Computed values

r2SCAN+rVV10, under hydrostatic pressure run on Fr2Te (Fm-3m) finished: bulk modulus under hydrostatic pressure = 12 GPa
r2SCAN, under hydrostatic pressure run on olivine-type beryllium aluminum oxide finished: bulk modulus under hydrostatic pressure = 237 GPa
r2SCAN, under hydrostatic pressure run on Tc2ZnSi3 (Amm2) finished: bulk modulus under hydrostatic pressure = 219 GPa
r2SCAN+rVV10, under hydrostatic pressure run on Fr₃KPt₂BiSb₃ (Pm) finished: bulk modulus under hydrostatic pressure = 16 GPa
r2SCAN+U+rVV10, under hydrostatic pressure run on Co₂B₆O₉F₃(NO₃) (R3) finished: bulk modulus under hydrostatic pressure = 40 GPa
r2SCAN, under hydrostatic pressure run on Fe₅Pt₂ (R3̄m) finished: bulk modulus under hydrostatic pressure = 195 GPa
r2SCAN, under hydrostatic pressure run on NdNiO₂ (P4/mmm) finished: bulk modulus under hydrostatic pressure = 165 GPa
r2SCAN, under hydrostatic pressure run on AlBO3 (C2/c) finished: bulk modulus under hydrostatic pressure = 263 GPa
r2SCAN+rVV10, under hydrostatic pressure run on galena (lead sulphide) finished: bulk modulus under hydrostatic pressure = 61 GPa
r2SCAN, under hydrostatic pressure run on germanium diiodide (Fd3̄m) finished: bulk modulus under hydrostatic pressure = 16 GPa
r2SCAN+rVV10, under hydrostatic pressure run on LuCuTe2 (R-3m) finished: bulk modulus under hydrostatic pressure = 62 GPa
r2SCAN, under hydrostatic pressure run on Ni2Pt3 (P4/m) finished: bulk modulus under hydrostatic pressure = 238 GPa